Computed values

PET-OMat-S (machine-learned potential) run on TbMnSb2 (space group P4/nmm), +2.4% biaxial strain parallel to (001) finished: energy relative to the unstrained cell = 9.985 meV/atom, mean in-plane stress, positive in tension = 2.572 GPa
PET-OMat-S (machine-learned potential) run on Bi2YInO6 (space group Pc), +2.4% biaxial strain parallel to (001) finished: energy relative to the unstrained cell = 9.397 meV/atom, mean in-plane stress, positive in tension = 4.109 GPa
PET-OMat-S (machine-learned potential) run on RePd5 (space group Cmmm), +1.2% biaxial strain in the (001) plane finished: energy relative to the unstrained cell = 3.101 meV/atom, mean in-plane stress, positive in tension = 2.673 GPa
GGA-PBEsol run on Fe2CoNiB4 (space group Amm2), under biaxial strain of +1% in the (010) plane, other dimensions fixed (remark: doubtful) finished: energy relative to the unstrained cell = 3.460 meV/atom
r²SCAN run on AgC2N3 (space group Cmcm), +1% axial strain in the [001] direction finished: energy relative to the unstrained cell = 0.147 meV/atom, uniaxial stress, positive in tension = 0.354 GPa
rev-vdW-DF2 run on ZrTeSe4 (space group C2/m), +3% biaxial strain parallel to (100) finished: energy relative to the unstrained cell = 14.95 meV/atom, mean in-plane stress, positive in tension = 2.913 GPa
r²SCAN run on SrCaTi4O10 (space group P1), -3% biaxial strain in the (100) plane, other dimensions held finished: energy relative to the unstrained cell = 21.25 meV/atom, mean in-plane stress, positive in tension = -8.954 GPa
r²SCAN run on WO3 (space group Pm-3m), +4.5% shear strain between [110] and [001] finished: energy relative to the unstrained cell = 6.423 meV/atom, shear stress = 3.317 GPa